| Crystal | Case | Method | Remark | Overall reaction energy per atom removed [eV] |
|---|---|---|---|---|
| fluorinated monoclinic ZrO2(-111), with 18.0 F per nm² | reaction Zr* + 4 F* + CH3COOH(g) → Zr vacancy + ZrF3(CH3COO)(g) + HF(g) at a top Zr atom (originally bonded to 6 F; already out on the surface, 6.4 Å from its lattice site), in a rebuilt form of the surface, 1.33 nm² cell | r2SCAN+rVV10 | this method missed its lab check on which materials etch; the surface has many rebuilt forms, and lower ones may exist; the surface is metastable, as it has a lower form | 2.62 |
| α-AlF3(01-12) at its sixfold site | reaction Al* + 3 F* + CH4(g) → Al vacancy + AlF2(CH3)(g) + HF(g) at a top Al atom (originally bonded to 6 F), 1.92 nm² cell | RPBE//r2SCAN+rVV10 | r2SCAN+rVV10 missed its lab check on which materials etch | 4.95 |
| fluorinated alpha-Al₂O₃(0001), 15.3 F/nm² | reaction Al* + 3 F* + 3 NH3(g) → Al vacancy + Al(NH2)3(g) + 3 HF(g) at a top Al atom (originally bonded to 3 O and 3 F), A = 1.37 nm² per surface cell | r2SCAN+rVV10 | this method missed its lab check on which materials etch | 7.91 |
| 5-fold site on the GaF₃(011̄2) surface | reaction Ga* + 3 F* + 3 Htfac(g) → Ga vacancy + Ga(tfac)3(g) + 3 HF(g) (tfac = trifluoroacetylacetonate) at a top Ga atom (originally bonded to 5 F), A = 2.01 nm² per surface cell | HSE06-D3(BJ)//r2SCAN+rVV10 | r2SCAN+rVV10 missed its lab check on which materials etch | 2.96 |
| (1̄11)-oriented β-ZrF₄ surface | reaction Zr* + 4 F* + 4 SiH4(g) → Zr vacancy + ZrH4(g) + 4 SiH3F(g) at a top Zr atom (originally bonded to 6 F), A = 1.80 nm² per surface cell | ωB97M-V//r2SCAN+rVV10 | r2SCAN+rVV10 missed its lab check on which materials etch | 7.51 |